Q: What does DFT-LDA give for a S atom occupying an I lattice site in indium iodide (InI) (space group #63) (1 of 12 replaced)?
A: The energy of substitution is 1.03 eV.

Q: What does DFT-LDA give for Sn substituting for Si (10-fold site) in CoNiSi4 (space group R-3m) (1 in 16)?
A: The energy of substitution is 1.74 eV.

Task: estimate the PET-OMat-S (machine-learned potential) result for a substitutional Co atom in Pd (1 of 27 replaced).
Answer: energy of substitution 0.04 eV

Task: estimate the GGA-PBEsol result for Sn substituting for In (site 2 of 2) in InAl2P3 (space group Cm) (1 in 6) (remark: doubtful).
Answer: energy of substitution 1.06 eV

Task: estimate the GGA-PBE result for a C atom occupying an As lattice site in Nb2AsP (space group #44) (1 of 9 replaced).
Answer: energy of substitution 2.16 eV

Q: What does GGA-PBE give for a Mg atom occupying an Al lattice site in BAlP2 (space group #156) (1 of 9 replaced)?
A: The energy of substitution is 0.95 eV.

Q: What does SevenNet-l3i5 (machine-learned potential) give for a Si atom occupying a N lattice site (site 3 of 3) in scandium indium nitride (Sc5InN6) (space group #164) (1 of 18 replaced)?
A: The energy of substitution is 4.92 eV.

Task: estimate the GGA-PBEsol result for an In atom occupying a Mo lattice site (site 1 of 2) in δ-MoN (space group #186) (1 of 16 replaced).
Answer: energy of substitution 3.95 eV

Task: estimate the PET-OMat-S+D3(BJ) (machine-learned potential) result for an Al atom occupying a Si lattice site (site 2 of 3) in PbSiC2 (space group #156) (1 of 9 replaced).
Answer: energy of substitution 0.11 eV

Task: estimate the SevenNet-l3i5 (machine-learned potential) result for B substituting for C in rock-salt TaC (space group Fm-3m) (1 in 16).
Answer: energy of substitution 0.13 eV

Q: What does PET-OMat-S+D3(BJ) (machine-learned potential) give for a P atom occupying a N lattice site in w-BN (space group #186) (1 of 18 replaced)?
A: The energy of substitution is 6.43 eV.

Task: estimate the PET-MAD-S 1.6 (machine-learned potential) result for an As atom occupying a Te lattice site (site 5 of 5) in In3GaGeTe5 (space group #5) (1 of 15 replaced).
Answer: energy of substitution 0.45 eV

Task: estimate the r²SCAN result for a Sb atom occupying a S lattice site (next to 4 Zn) in MgZnSSe (space group #156) (1 of 12 replaced) (remark: doubtful: it includes the strain energy of another functional's geometry).
Answer: energy of substitution 3.01 eV

Task: estimate the r²SCAN+D3(BJ) result for an As atom occupying a Te lattice site (site 1 of 4) in WSTe (space group #156) (1 of 12 replaced).
Answer: energy of substitution 0.36 eV

Task: estimate the PET-MAD-S 1.6 (machine-learned potential) result for a Ta atom occupying a Hf lattice site in hafnium zirconium carbide (HfZrC) (space group #31) (1 of 8 replaced).
Answer: energy of substitution 0.07 eV

Q: What does r²SCAN give for B substituting for N (site 1 of 3) in ZrTi4N5 (space group R-3m) (1 in 20)?
A: The energy of substitution is 2.50 eV.

Task: estimate the GGA-PBE result for a Ni atom occupying a Li lattice site in lithium iron cobalt phosphide (Li2FeCoP2) (space group #115) (1 of 8 replaced).
Answer: energy of substitution 0.77 eV

Q: What does r²SCAN give for a Sn atom occupying an In lattice site in yttrium indium nitride (Y3InN4) (space group #139) (1 of 4 replaced)?
A: The energy of substitution is 0.95 eV.

Q: What does PET-OMat-S (machine-learned potential) give for a Ge atom occupying a Sb lattice site in lithium silver antimonide (Li2AgSb) (space group #63) (1 of 8 replaced)?
A: The energy of substitution is 0.89 eV.

Task: estimate the GGA-PBE result for a Ti atom occupying a Zr lattice site in ZrNi4Zn intermetallic (space group #216) (1 of 4 replaced) (remark: doubtful: it includes the strain energy of another functional's geometry).
Answer: energy of substitution 0.68 eV

Task: estimate the GGA-PBEsol result for a Ge atom occupying a Ga lattice site (site 3 of 5) in indium gallium phosphide (InGa5P6) (space group #156) (1 of 15 replaced).
Answer: energy of substitution 1.39 eV

Task: estimate the GGA-PBEsol result for a Sb atom occupying a Si lattice site in Ge3Si (space group #186) (1 of 8 replaced).
Answer: energy of substitution 0.68 eV

Q: What does PET-OMAD-S (machine-learned potential) give for a Pb atom occupying a Zr lattice site in Zr2CSe (space group #166) (1 of 14 replaced)?
A: The energy of substitution is 4.71 eV.

Q: What does PET-OMAD-S (machine-learned potential) give for Pb substituting for In (site 1 of 5) in In5AlN6 (space group P3m1) (1 in 15)?
A: The energy of substitution is 1.77 eV.

Q: What does r²SCAN give for a S atom occupying a N lattice site (next to 4 Nb and 2 Ta) in tantalum niobium nitride (TaNbN2) (space group #44) (1 of 16 replaced)?
A: The energy of substitution is 2.62 eV.

Task: estimate the GGA-PBE result for a Cd atom occupying an Al lattice site (6-fold site) in Pt2Al3 intermetallic (space group #164) (1 of 18 replaced).
Answer: energy of substitution 1.64 eV

Q: What does GGA-PBEsol give for a Cd atom occupying an In lattice site in indium gallium aluminum nitride (InGa3Al2N6) (space group #115) (1 of 4 replaced)?
A: The energy of substitution is 1.89 eV.

Task: estimate the GGA-PBEsol result for a Sb atom occupying a Te lattice site in PtSeTe (space group #156) (1 of 9 replaced).
Answer: energy of substitution -0.13 eV

Task: estimate the DFT-LDA result for an As atom occupying a Se lattice site (site 3 of 3) in MoWSSe3 (space group #156) (1 of 12 replaced) (remark: doubtful: it includes the strain energy of another functional's geometry).
Answer: energy of substitution 1.47 eV

Q: What does vdW-DF-C09 give for Zr substituting for Ti (site 2 of 2) in LiTi3S6 (space group P-3m1) (1 in 9) (remark: doubtful: it includes the strain energy of another functional's geometry)?
A: The energy of substitution is -0.43 eV.

Q: What does r²SCAN+rVV10 give for Bi substituting for Hf in HfSnS4 (space group P-3m1) (1 in 4)?
A: The energy of substitution is 5.54 eV.

Q: What does r²SCAN+rVV10 give for a Hg atom occupying a Cu lattice site in chalcopyrite CuGaS2 (1 of 8 replaced)?
A: The energy of substitution is 2.40 eV.